Crystal	Space group	Method	Result
Al<sub>36</sub>IrB<sub>11</sub>N<sub>48</sub>	P1, triclinic	HSE06	calculated fundamental gap including spin–orbit effects 1.56 eV
Bi<sub>4</sub>ThO<sub>12</sub>	P-31m, trigonal	HSE06	calculated fundamental gap including spin–orbit effects 2.61 eV
Li6Ba8Mg2NF23	Pmmn	HSE06	calculated fundamental gap including spin–orbit effects 3.88 eV
La<sub>8</sub>Ti<sub>7</sub>IrNb<sub>7</sub>WO<sub>48</sub>	P1, triclinic	r2SCANh	calculated fundamental gap including spin–orbit effects 1.68 eV
AgMg23Cd7GaO32	Cm	r2SCANh	calculated fundamental gap including spin–orbit effects 2.37 eV; calculated density 4.16 g/cm^3; energy relative to competing phases 114 meV/atom
Ti<sub>2</sub>TaP<sub>6</sub>TeO<sub>24</sub>	R3, rhombohedral	r2SCANh	calculated fundamental gap including spin–orbit effects 2.35 eV
GeSi<sub>17</sub>C<sub>18</sub>	Cm, monoclinic	HSE06+D3	calculated fundamental gap including spin–orbit effects 3.20 eV; calculated density 3.49 g/cm^3; energy relative to competing phases 20 meV/atom
Ga7Ti8IrO28	P1	HSE06	calculated fundamental gap including spin–orbit effects 3.07 eV; calculated density 4.47 g/cm^3; energy relative to competing phases 121 meV/atom